compound & case & method & remark & s-like net spin within the atom's PAW radius [electrons] & atomic p spin population (PAW sphere) [electrons] \\
\hline
a-InGaZnO$_{4}$ at a low density of 5.53 g/cm³ & O atom (neighbours Zn at 1.87 Å (which has 4 O), In at 2.05 Å (4 O), In at 2.10 Å (3 O); 2.97 Å from the defect) at an O vacancy holding one H (charge 0; as H on metal; the missing O was bonded to 1 In, 1 Ga and 2 Zn; nearest metals Ga at 1.9 Å, Zn at 2.0 Å, In at 2.2 Å, Zn at 2.7 Å and Ga at 3.5 Å) & HSE06 on r²SCAN geometries & a learned potential made the glass; it may ionize in a larger cell; this form is never the stable one in HSE06 & 0.007 & 0.049 \\